Calculated properties

Zn5Se4Te (I-4m2) (-2% biaxial strain in the (100) plane) was studied in r2SCAN+D4, where its mean atomic volume equals 23.0 Å^3/atom.
Within r2SCAN+SOC, Ga2AlNAs2 (P3m1) is found to have a formation enthalpy of -0.25 eV per atom.
Ir4Bi4SeS3 (R3) was studied in DD-r2SCANH, where its calculated VBM–CBM gap equals 1.15 eV.
NbAuLi intermetallic (Cmme) (under an applied pressure of 9 GPa) was studied in r2SCAN meta-GGA, where its mean density of states in a window of roughly ±0.2 eV centred on EF equals 0.490 states/eV per atom.
CsIrSe2 (cesium iridium selenide) (P6_3/mmc) was studied in B3LYP, where its lowest zone-centre optic mode frequency (negative when imaginary) equals 28.46 cm-1.
Within r2SCAN meta-GGA, Cd3Be2S4Se (R3m) is found to have an electron effective mass m* of 0.22 mₑ.
Within r2SCAN+rVV10, HfVPtS6 (hafnium vanadium platinum sulfide) (P3m1) is found to have a magnetization M of 0.11 μB/atom.
Within MACE-MPA-0 (machine-learned potential), Pt5Au intermetallic (P4/mmm) is found to have a lowest zone-centre optic mode frequency (negative when imaginary) of 43.01 cm-1.
Within DFT-LDA, Ti2Si3C5 (I-4m2) is found to have a formation enthalpy of -0.12 eV per atom.
Within DFT (PBEsol), Li2Ga2S3Se (C2) (strained +6.75% in shear between [001] and [010]) is found to have a lowest zone-centre optic mode frequency (negative when imaginary) of 89.35 cm-1, a ⟨ε∞⟩ of 5.324 and a long-wavelength refractive index n∞ averaged over polarisation directions of 2.307.
BaZn2Sn intermetallic (R-3m) was studied in WC, where its mean atomic volume equals 26.2 Å^3/atom.
Hf2ZrS4Te2 (P3m1) was studied in HSE06 hybrid DFT, where its mean density of states in a window of roughly ±0.2 eV centred on EF equals 0.128 states/eV per atom.
Within rev-vdW-DF2, LaTiPt2Ge2 (P-3m1) is found to have a mean density of states in a window of roughly ±0.2 eV centred on EF of 0.682 states/eV per atom.
AgCu2Al3 intermetallic (P-3m1) was studied in PET-MAD-S 1.6 (machine-learned potential) (remark: without LO-TO splitting), where its maximum zone-center phonon frequency (no LO-TO splitting) equals 301 cm-1.
Within HISS, Ba2TiSnO6 (Fm-3m) is found to have a calculated VBM–CBM gap of 5.58 eV.
Ti3Cd intermetallic (P6_3/mmc) was studied in r2SCAN+SOC, where its mean density of states in a window of roughly ±0.2 eV centred on EF equals 1.501 states/eV per atom.